1. H2S on an otherwise clean Ir(111) surface, coverage 0.98 per nm², reacted: split into S (on Ir) and 2 × H (on Ir), 2 S-H bonds opened: RPBE (remark: the same calculation in r2SCAN+rVV10 missed its lab check; other products may be lower) adsorption energy of the reacted state relative to the gas-phase molecule (negative if exothermic) -2.12 eV
2. acetylacetone (enol) adsorbed on amorphous SiO2 with 4.1 Si-CH3 per nm², coverage 0.69 per nm², reacted: C6H11O2 (with CH3 from the surface, on Si), 1 O-H bond opened and 1 C-C and 1 O-H bonds formed: rev-vdW-DF2//r2SCAN+rVV10 (remark: not checked against measurements; one small patch, and a learned potential made the glass; other products may be lower) adsorption energy of the reacted state relative to the gas-phase molecule (negative if exothermic) -1.24 eV